formula & system & functional & remark & result \\
\hline
elementary step Al(CH₃)₂* + RhCl₃* → Al(CH₃)₂Cl* + RhCl₂* on Al/Rh-terminated RhAl(110) & - & rev-vdW-DF2 & this method puts whole depositions too far uphill & reaction energy for separately adsorbed reactants and products -1.01 eV \\
dissociation of adsorbed RuCl₄ into RuCl₃* and Cl* on Al-terminated RuAl(100) & - & RPBE//rev-vdW-DF2 & - & activation energy from the adsorbed reactant 0.47 eV; transition-state energy referenced to the vapor-phase reactant -5.03 eV \\
transfer of SiH$_2$ from adsorbed cyclo[C(CH$_2$CH$_3$)(SiH$_2$)CHCHCHCH] to the Si-terminated (111) face of CoSi$_2$ to leave an adsorbed EtCp ligand & - & optB88-vdW//rev-vdW-DF2 & not checked against measurements & reaction energy for separately adsorbed reactants and products -0.39 eV \\
PSG with a 1:8 P:Si atomic ratio (modeled as Si$_{32}$P$_4$O$_{74}$) & one NO molecule, at one cell's bottleneck, in a ring of 7 Si, 2 P and 9 O atoms, centred 1.5 Å from the nearest atom of the undisturbed glass, closest contact N to O 2.16 Å & r2SCAN on r2SCAN+rVV10 geometries & not checked against measurements; the glass is a bond-switching model; the search can miss sites where the gas takes an electron or reacts & permeation barrier (highest point on the lowest-barrier path through the glass, relative to the free gas) 1.05 eV; percolation barrier for diffusion through the glass, measured from the deepest site 1.14 eV \\
low-density amorphous InGaZnO$_4$ (5.24 g/cm³) & Zn atom (bonded to 4 O; 3.35 Å from the defect) at interstitial H (charge -1; as a hydroxyl; nearest metals Zn at 2.4 Å, Ga at 2.6 Å, In at 2.6 Å, In at 2.7 Å and Ga at 2.9 Å) & r²SCAN & not checked against measurements; a learned potential made the glass; metals trap two of the electrons, and in HSE06 such forms are almost never as stable as charge +1; without the cell's charged background, about 0.2 eV higher per unit of positive charge; with the core hole its sign may differ & initial-state ΔBE(Zn 1s) vs. the Zn mean in the defect-free film -0.25 eV; defect-induced initial-state shift in the Zn 1s binding energy of the same atom 0.04 eV \\
a-SiO$_2$ with an OH site density of 4.1 sites/nm² & reaction MoF6 → MoF5* + F* at a full inhibitor layer of bis(dimethylamino)dimethylsilane (bound by SiMe2(NMe2)2 + H* → SiC4H12N* + C2H7N; 2.1 per nm²), less one molecule per cell,, 1.45 nm² cell & optB88-vdW//r2SCAN+rVV10 & not checked against measurements; a product has no bond to the surface, and might desorb; one patch of a glass that a learned potential made; the reference layer relaxed to a lower form; the slab has a lower form & reaction energy with the products still adsorbed, referenced to the separated reactants -0.96 eV \\
bare W(110) slab & H2 adsorbed on a full inhibitor layer of acetylacetone (enol) (bound by Hacac → C5H7O2* + ½ H2; 2.7 per nm²), 1.48 nm² cell, gas at 10 Pa & transition-state theory on rev-vdW-DF2//r2SCAN+rVV10 & r2SCAN+rVV10 missed its lab check on layers' densities and losses & lg θ$_{eq}$ for molecular adsorption at 250 °C, with no reactions considered -7.5 \\
Hf(OiPr)4 adsorbed on TiN(111), with a full layer of O in the places of the next N & coverage 0.68 per nm², intact & vdW-DF2 & an idealized termination; at best metastable, as a reacted form is lower in r2SCAN+rVV10; a bond of the surface opens & minimum O-Ti distance between adsorbate O and surface Ti 1.98 Å \\